First-principles data

At the PBEsol level, In substituting for Ge (site 2 of 2) in Hf6Ni16Ge7 (Fm-3m) (1 in 7) shows a lattice constant a of 11.54 Å, a mean distance from the doped site to its 8 nearest neighbours of 2.474 Å and a change in volume per atom of 2.058 %.